We ran r2SCAN with spin–orbit coupling on HfMoP (P-62m) (r2SCAN structure) and found that its mean Fermi velocity is 3.53 ×10⁵ m/s.
We ran HSE on Ta_B in c-BN and found that its distance from the Ta atom to its nearest neighbour, N (charge +2) is 1.84 Å, its displacement of the Ta atom from the lattice site (charge +2) is 0.03 Å, its distance from the Ta atom to its nearest neighbour, N (charge +1) is 1.87 Å, its displacement of the Ta atom from the lattice site (charge +1) is 0.03 Å, its distance from the Ta atom to its nearest neighbour, N (charge 0) is 1.90 Å and its displacement of the Ta atom from the lattice site (charge 0) is 0.02 Å.
When a Zn atom (bonded to 4 O and 1 H; to 4 O without the defect; 2.05 Å from the defect) at interstitial H (charge -1; as H on metal; nearest metals Ga at 1.6 Å, Zn at 2.1 Å, Ga at 3.2 Å, Zn at 3.4 Å and In at 3.7 Å) in a-InGaZnO4 at a low density of 4.75 g/cm³ is calculated with r²SCAN (remark: not checked against measurements; a learned potential made the glass; usually not the lowest form at this charge; without the cell's charged background, about 0.2 eV higher per unit of positive charge; with the core hole its sign may differ), the initial-state Zn 1s binding-energy shift (relative to its element's mean in the defect-free film) is -0.58 eV and the initial-state Zn 1s binding-energy shift (relative to the same atom without the defect) is -0.02 eV.
We ran scalar-relativistic CCSD(T) on a free pair of neutral copper and iridium atoms (lowest electronic state found, relative to the separate atoms) (remark: not checked against measurements; lacks spin-orbit coupling, which matters here) and found that its interaction energy (1.6 Å apart) is 7.576 eV, its interaction energy (1.8 Å apart) is 1.373 eV, its interaction energy (2 Å apart) is -1.158 eV and its interaction energy (2.2 Å apart) is -1.979 eV.
When the second transition state in the aqueous cleavage of the Si-O bond of Si(OSiH3)2F-OSiH3 (a cluster model of SiO2) by water (helped by NH4⁺) (3 further explicit waters, etchant at 1 mol/L, associative path; at this point: H transfer) is calculated with ωB97M-V/SMD//B3LYP-D4, the Si-O Wiberg bond order (bond to the leaving group) is 0.69, the intrinsic atomic orbital charge on the central Si is 1.90 e and the intrinsic atomic orbital charge on the leaving O is -1.02 e.
When a free pair of neutral magnesium and strontium atoms (lowest electronic state found) is calculated with scalar-relativistic r2SCAN, the highest occupied orbital energy (0.5 Å apart) is -2.80 eV, the highest occupied orbital energy (0.6 Å apart) is -2.95 eV, the highest occupied orbital energy (0.7 Å apart) is -3.86 eV, the highest occupied orbital energy (0.8 Å apart) is -3.96 eV, the highest occupied orbital energy (0.9 Å apart) is -3.31 eV and the highest occupied orbital energy (1 Å apart) is -2.72 eV.
When the gas-phase reaction [TaF5]2 → 2 TaF5 is calculated with CCSD(T)//PBE0-D3(BJ) (remark: not checked against measurements), the dissociation enthalpy at 298 K is 117.0 kJ/mol.
We ran HSE06//r2SCAN+rVV10 on the removal of one surface atom as SiCl2(g) on H-passivated Si(110) (one H per top Si atom) in which 7.2 H/nm² have been swapped for Cl (1.25 nm² cell) (remark: not checked against measurements; an upper bound) and found that its removal energy (at the easiest site found, with any ligands taken from the surface) is 3.52 eV.
We ran HSE06 ΔSCF on r2SCAN geometries on an O atom (neighbours Ga at 1.98 Å (which has 6 O), In at 2.10 Å (6 O), In at 2.14 Å (6 O)) in amorphous In-Ga-O with In:Ga = 2:1 (defect-free, quenched sample 2) (remark: not checked against measurements; a learned potential made the glass) and found that its core-level O 1s binding-energy shift (relative to its element's mean in the defect-free film) is -0.60 eV.
When aqueous-phase [Pd(C2H3N3)(H2O)3]2+ (square planar, singlet, ligand bound by 1 ring N, protonated at ring N; ligand, in any protonation state: 1,2,4-triazole) is calculated with ωB97M-V/SMD//B3LYP-D4 with no outer waters, the HOMO energy is -10.743 eV, the LUMO energy (may be a diffuse state) is -0.774 eV, the continuum solvation energy is -852.7 kJ/mol and the dipole moment (about the center of mass) is 5.15 D.
We ran DD-PBE0 on r2SCAN geometries on an extra Cu atom in amorphous Al3O3N (Fermi level at mid-gap) (remark: not checked against measurements; a learned potential made the glass) and found that its most stable charge state is 1 e.
We ran dielectric-dependent range-separated hybrid r2SCAN on an adatom of Ge on free-standing monolayer 2H-MoS2 (remark: such values missed their lab check) and found that its transition level above valence band (0/-1) is 2.95 eV, its transition level below conduction band (0/-1) is -0.20 eV and its transition level relative to the vacuum level (0/-1) is -3.71 eV.
When the reaction O-H* + RuCp2 → O-Ru(C5H5)* + CpH (RuCp2 = bis(cyclopentadienyl)ruthenium) on amorphous SiO2 with 4.1×10¹⁴ OH/cm² (1.45 nm² cell, gas at 10 Pa) is calculated with transition-state theory on rev-vdW-DF2//r2SCAN+rVV10 (remark: this method missed its lab check on sticking probabilities; one patch of a glass that a learned potential made; the reference surface relaxed to a lower form; the slab has a lower form), the log10 of the reaction probability per collision (250 °C) is -14.6.
We ran ωB97X-D3(BJ) on the product complex of the gas-phase oxygen transfer Ir(acac)(CO)2 + N2O → IrO(acac)(CO)2 + N2 (singlet; acac: acetylacetonate) (remark: spin-contaminated) and found that its N-O distance (bond that the reaction breaks) is 3.11 Å, its N-O Mayer bond order (bond that the reaction breaks) is 0.00, its Ir-O distance (bond that the reaction forms) is 1.94 Å and its Ir-O Mayer bond order (bond that the reaction forms) is 1.14.
We ran rev-vdW-DF2 on an ordered monolayer of the amine C4H11N (R-NH2 → RNH2*, R = butyl) on bare Ru(0001) (5.29 molecules per nm², 1 per cell) and found that its number of gauche bonds in the tails is 0 per cell, its mean number of bonds to the surface is 1 per molecule and its bond length from the molecule's N to the surface's Ru is 2.22 Å.
When the etch step *Hf + *OH + HI(g) → *Hf-I + H2O(g) (HI turning OH into H2O) on aminated monoclinic HfO2(001), with 3.8 bridging NH2 and 3.8 bridging OH per nm² (1.06 nm² cell) is calculated with transition-state theory on r2SCAN+rVV10 (remark: not checked against measurements; the products lie above the transition state; the surface is metastable, as it has a lower form), the log10 of the rate of crossing the barrier in s⁻¹ (from the gas at 1 Torr, per free site, 250 °C) is 4.6, the log10 of the rate of crossing the barrier in s⁻¹ (from the gas at 1 Torr, per free site, 600 °C) is 3.8, the log10 of the rate constant of crossing the barrier in s⁻¹ (from the adsorbed state, 25 °C) is 11.4, the log10 of the rate constant of crossing the barrier in s⁻¹ (from the adsorbed state, 250 °C) is 11.7 and the log10 of the rate constant of crossing the barrier in s⁻¹ (from the adsorbed state, 600 °C) is 11.8.
We ran a mean-field microkinetic model on r2SCAN+rVV10//rev-vdW-DF2 (worse than guessing on published processes) on thermal ALD of Rh on Rh(211) from Rh(cod)Cp, then NH3 (doses: 10 Pa for 2 s then 100 Pa for 10 s, with 5 s purges, cod: 1,5-cyclooctadiene) (remark: this model missed its lab check; every site acts as a step edge in the model; the precursor already loosens a ligand as it lands; the model has no sink for the precursor's carbon, so any that stays limits growth; the slab's lower magnetic state isn't used; near this end, the cycles swing, perhaps falsely, and their mean is taken) and found that its lowest temperature of the ALD window (scanned from 50 to 400 °C) is 400 °C.
We ran r²SCAN on an In atom (bonded to 5 O; 3.40 Å from the defect) at interstitial H (charge -1; as H on metal; nearest metals Ga at 1.6 Å, In at 2.2 Å, Zn at 2.5 Å, In at 3.4 Å and Ga at 3.5 Å) in amorphous In-Ga-Zn oxide (In:Ga:Zn = 1:1:4) (remark: not checked against measurements; a learned potential made the glass; usually not the lowest form at this charge; includes a lasting rearrangement of the glass; without the cell's charged background, about 0.2 eV higher per unit of positive charge; with the core hole its sign may differ) and found that its initial-state In 1s binding-energy shift (relative to its element's mean in the defect-free film) is 0.15 eV and its initial-state In 1s binding-energy shift (relative to the same atom without the defect) is -0.15 eV.
When polar orthorhombic (Pca21) HfO2 with La on 3.12% of the cation sites, Al on 3.12% of the cation sites and compensating vacancies on 1.56% of the O sites (stress-free, one quasi-random Hf30LaAlO63 cell, uniform polarization reversal with the polar and spacer layers swapping roles) is calculated with GGA-PBEsol (remark: the same calculation in r2SCAN+rVV10 missed its lab check; another path to the same state is lower; real films switch at far lower fields), the intrinsic coercive field from the path's steepest slope (forward) is 13.1 MV/cm and the intrinsic coercive field from the path's steepest slope (backward) is 13.4 MV/cm.
We ran r²SCAN on an O vacancy near the interface of amorphous Al2O3 on β-Ga2O3(-201) (4.4 Å into the amorphous Al2O3 from interface 2, at a site bonded to 3 Al) (remark: one site in one model; shallow levels aren't counted; a nearby site is lower; a lower state of another sort isn't counted; a lower structure may be missing) and found that its stable charge across the gap of β-Ga2O3 is 2 e.
We ran rev-vdW-DF2 on WO(C2H4)F3 on the (110) surface of tungsten and found that its shortest bond from adsorbate W to surface W is 2.65 Å, its shortest bond from adsorbate C to surface W is 2.28 Å, its shortest bond from adsorbate H to surface W is 2.06 Å, its shortest bond from adsorbate F to surface W is 2.08 Å, its shortest bond from adsorbate O to surface W is 2.01 Å and its W-C bond length within the adsorbate is 2.25 Å.
We ran r2SCAN on r2SCAN+rVV10 geometries on the reaction Ta-O + HF → Ta-F + H-O of one molecule with one Ta-O bond in non-crystalline Ta2O5 (at one 2.01 Å bond picked for a low transition state, with the attacked Ta bonded to 5 O, and the leaving O to 3 Ta at angles of 100° and 141° to the bond) (remark: the same calculation in r2SCAN+rVV10 missed its lab check on reaction energies; a learned potential made the glass; the search is unsure in glasses with a metal; the attacked bond doesn't fully break) and found that its reaction energy (from the free gas and the empty glass, negative if favourable) is -0.48 eV.
We ran optB88-vdW//rev-vdW-DF2 on an adlayer of SiH on Sc/Si-terminated ScSi(010) (axes c < a < b) (1.16 nm² cell) (remark: not checked against measurements) and found that its mean formation energy per adsorbate (0.9 per nm², against SiH4(g) and H2(g)) is -0.78 eV, its mean formation energy per adsorbate (3.4 per nm², against SiH4(g) and H2(g)) is -0.60 eV, its mean formation energy per adsorbate (4.3 per nm², against SiH4(g) and H2(g)) is -0.46 eV, its mean formation energy per adsorbate (6.9 per nm², against SiH4(g) and H2(g)) is -0.31 eV, its mean formation energy per adsorbate (8.6 per nm², against SiH4(g) and H2(g)) is -0.28 eV and its mean formation energy per adsorbate (10.3 per nm², against SiH4(g) and H2(g)) is -0.22 eV.
We ran optB88-vdW//r2SCAN+rVV10 on the reaction AlEt3 → AlEt2* + Et* (AlEt3 = triethylaluminium) on bare Mo(110) slab (1.12 nm² cell) (remark: not checked against measurements) and found that its reaction energy (from the separated reactants to the adsorbed products) is -2.57 eV.